First-principles data

Q: What does LAK on r2SCAN geometries give for an O atom (bonded to 1 In and 2 Ga; 3.78 Å from the defect) at an O vacancy holding one H (charge +1; as H on metal; the missing O was bonded to 2 In and 2 Ga; nearest metals Ga at 1.9 Å, Ga at 2.4 Å, In at 2.4 Å, In at 2.8 Å and In at 3.4 Å) in amorphous InGaZnO_x (In/Ga/Zn molar ratio 2/3/1) (remark: such values missed their lab check; a learned potential made the glass)?
A: The C_Q (e²qQ/h) of ¹⁷O is 5.28 MHz.

Q: What does r2SCAN+rVV10 give for a bilayer of MoSiGeN4 (N-Ge-N-Mo-N-Si-N from the bottom) on MoSiGeN4 (N-Si-N-Mo-N-Ge-N from the bottom) with its upper layer shifted 1/6 of the cell's long diagonal from AbBcBbA AbBcBbA stacking (sites lettered from the bottom, anions in capitals, AbBcBbA BcCaCcB is at 1/3) (remark: not checked against measurements)?
A: The ΔE relative to AbBcBbA BcCaCcB stacking is 44.56 meV per unit cell, the interlayer spacing d (between the facing atomic planes) is 3.126 Å and the electrostatic potential difference (vacuum above minus vacuum below) is 18.0 mV.

Q: What does r2SCAN ΔSCF on r2SCAN+rVV10 geometries give for a C atom (in C5H7O2; bonded to 3 H and C; one of 2 alike) of reacted acetylacetone (enol) (split into C5H7O2 (on Al) and H (on O)) on bare α-Al$_2$O$_3$ (1$\bar{1}$02) substrate (coverage 0.82 per nm²) (remark: not checked against measurements; other products may be lower)?
A: The core-level shift of C 1s with respect to the C bonded to 3 H and C in gaseous acetylacetone, averaged over 2 such atoms is -0.62 eV, the initial-state part of the C 1s shift (relative to C bonded to 3 H and C in gaseous Hacac, a mean over 2 such atoms) is 0.27 eV and the final-state (screening) part of the C 1s shift (relative to C bonded to 3 H and C in gaseous Hacac, a mean over 2 such atoms) is -0.89 eV.

Q: What does HSE give for an H interstitial near the Al$_2$O$_3$/Al$_{0.25}$Ga$_{0.75}$N(0001) interface (5.1 Å into the amorphous Al2O3 from interface 1, the Ga face, (0001), of Al0.25Ga0.75N against Al2O3, bonded to 1 O at charge +1, bonded to 2 Al at charge -1) (remark: one site in one model; shallow levels aren't counted; its depth differs with its charge)?
A: The thermodynamically stable charge state for E$_F$ at the Al$_{0.25}$Ga$_{0.75}$N valence band maximum is 1 e and the stable charge state at the CBM of Al$_{0.25}$Ga$_{0.75}$N is -1 e.

Q: What does HSE06 on r2SCAN geometries give for a Zn atom (bonded to 4 O; 3.94 Å from the defect) at interstitial H (charge -1; as H on metal; nearest metals Zn at 1.7 Å, Zn at 1.8 Å, Zn at 1.9 Å, Ga at 3.5 Å and In at 3.5 Å) in amorphous InGaZnO_x (In/Ga/Zn molar ratio 2/1/3) (remark: such values missed their lab check; a learned potential made the glass; usually not the lowest form at this charge; includes a lasting rearrangement of the glass)?
A: The ⁶⁷Zn quadrupole coupling constant (C_Q) is -21.6 MHz.

Q: What does BEEF-vdW on rev-vdW-DF2 geometries give for an ordered monolayer of the phosphonic acid C11H25O3P (R-PO(OH)2 → RPO3H* + H*, R = undecyl, H* on a surface anion) on bare GaN(10$\bar{1}$0) surface (3.04 molecules per nm², 1 per cell) (remark: not checked against measurements; protons moved, so the layer isn't quite the equation's product)?
A: The SAM formation energy per molecule vs the unfunctionalized surface and gas-phase precursor (negative if exothermic) is -5.47 eV.

Task: estimate the rev-vdW-DF2 result for the band of the Ir-H stretch of IrH bonded to 9 Ir (one mode per cell) at the reacting site after the step Pt(MeCp)Me3 → C9H15Pt* + H* (Pt(MeCp)Me3 dissociates at a C-H bond of the ring's methyl) on clean Ir(111) surface (1.0 nm² cell) (remark: such values missed their lab check in r2SCAN+rVV10; the product may have lower forms).
Answer: harmonic wavenumber 2113 cm^-1

Q: What does r2SCAN+rVV10//rev-vdW-DF2 give for WO$_2$Cl$_2$* + AlH$_2$* → AlH$_2$Cl* + WO$_2$Cl* on W(110) (remark: the same calculation in rev-vdW-DF2 missed its lab check; a pose with a barely broken bond is lower; an earlier saddle may be higher)?
A: The activation energy relative to the separately adsorbed reactants is 0.16 eV.

Task: estimate the RPBE//rev-vdW-DF2 result for the Si$_2$H$_6$* → 2 SiH$_3$* step on MoSi$_2$(112) (tetragonal, Si-terminated) at an F precoverage of 16.9 atoms per nm² (1.24 nm² cell) (remark: the surface itself rearranges; the layer rearranges into a higher form than its reference, and a lower one may exist; the layer has a lower arrangement that the search missed; may include a further rebuilding of the surface; only an estimate, as no saddle converged).
Answer: reverse activation barrier from the separately adsorbed products 2.17 eV

Q: What does rev-vdW-DF2 give for the band of the O-H stretch of weakly hydrogen-bonded OH bonded to Si (the higher in wavenumber of 2 such; 2 modes per cell) at the reacting site before the step O-H* + HfCp(NMe2)3 → O-Hf(C5H5)(NMe2)2* + HNMe2 on α-cristobalite SiO$_2$(101) with a single-silanol density of 4.9 nm⁻² (1.6 nm² cell)?
A: The average length of the stretching bonds is 0.976 Å.

Q: What does HSE give for the Ta–Ba complex (TaHf–BaHf) in m-HfO$_2$ (charge -2, spin 1/2, about C1 symmetry, nucleus: Ta with 7 O at 1.94 to 2.35 Å, part of the defect and with the most spin) (remark: transition-metal guests' couplings missed their lab check; much of the isotropic part may be the PAW potential's error; the PAW potential made test molecules' isotropic parts too large; the orbital term is left out, and may be large; the isotropic part lacks core polarization; in a test radical the isotropic part was over 25% off the all-electron value)?
A: The isotropic hyperfine coupling constant of ¹⁸¹Ta is -451 MHz.

Task: estimate the r2SCAN+rVV10 result for a C atom (in C4H9O; bonded to 3 H and C; one of 3 alike) of reacted tBuOH (split into C4H9O (on Si) and H (on Ge)) on (2×1)-reconstructed Si$_{0.5}$Ge$_{0.5}$(100) with each dimer atom capped by a single H (coverage 0.82 per nm²) (remark: one random arrangement of the alloy; other products may be lower).
Answer: bond length d(C-H) 1.09 Å, internuclear distance of the carbon-carbon bond 1.52 Å and height z (z = 0 at the top heavy atom of the adsorbate-free surface) 3.1 Å